Simulation summary

DFT-PBEsol predicts that BeCu2SnS4 [C2] (remark: doubtful: it relaxed to a cell whose proportions differ from the given one's by over 8%) has a mh* (harmonic average over directions) of 0.483 m0 and a 50th-percentile optical transition energy of 3.888 eV.
r2SCAN+SOC gives tetragonal In5Se8 [I-4m2] a mean density of states in a window of roughly ±0.4 eV centred on EF of 0.538 states/eV per atom.
DFT-PBEsol gives a neutral missing Ga atom (site 2 of 6) in monoclinic Al2Ga6N5P3 [Pm] (32 atoms per supercell) (remark: doubtful: the moment doesn't fit the electron count, so bands are partly filled on this k-mesh) a total magnetization of the cell of 1.441 Bohr magnetons and a max. atomic spin moment ms of 0.313 Bohr magnetons.
r2SCAN+rVV10 predicts that a neutral Fe-on-Hf antisite defect in cubic Co4FeHf [F-43m] (24 atoms per supercell) has a mean density of states in a window of roughly ±0.4 eV centred on EF of 0.904 states/eV per atom, a spin polarisation in the vicinity of the Fermi level of -60.73 %, a total magnetization of the cell of 39.35 Bohr magnetons and a max. atomic spin moment ms of 3.116 Bohr magnetons.
DFT (r2SCAN) predicts that monoclinic Ge2Sc2Te5 [Cm] (remark: doubtful) has an average electron effective mass of 0.79 m0.
B3PW91 predicts that P on the O site (site 2 of 4) in orthorhombic BiIO4 [Pca2_1] (sublattice concentration 1/16) has a theoretical energy gap between occupied and unoccupied states of 1.361 eV, a total magnetization of the cell of 1 Bohr magnetons and a max. atomic spin moment ms of 0.335 Bohr magnetons.
hybrid DFT (HSE06) gives tetragonal Co2Ga2Sr(100) [I4/mmm] (6.2-Å-thick slab) a workfunction of 3.44 eV.
SevenNet-l3i5 (machine-learned potential) predicts that the (110) surface of MgRuRhSi [F-43m] (10.5 Å film) has a γ_surf of 1.55 J/m2.
vdW-DF-C09 gives cubic InPd3(311) [Pm-3m] (4.8-Å-thick slab) a mean density of states in a window of roughly ±0.2 eV centred on EF of 0.619 states/eV per atom.
hybrid DFT (HSE06) predicts that monoclinic Au3Ge2Sn2(001) [C2/m] (12.5-Å-thick slab) has a mean density of states in a window of roughly ±0.2 eV centred on EF of 0.376 states/eV per atom.
hybrid DFT (HSE06) gives Pt on the Pd site (next to 2 Au and 10 Pd) in cubic AuPd7 [Fm-3m] (sublattice concentration 1/28) a mean density of states in a window of roughly ±0.4 eV centred on EF of 1.131 states/eV per atom.
DFT-PBEsol gives monoclinic Cd6MgMnS4Se4 [P2/m] a mean density of states in a window of roughly ±0.4 eV centred on EF of 0.126 states/eV per atom, a spin polarisation in the vicinity of the Fermi level of 59.55 %, a max. atomic spin moment ms of 4.129 Bohr magnetons and a Cd3MnS2Se2–Cd3MgS2Se2 mixing energy (R-3m endmembers as reference) of -1.754 meV/atom.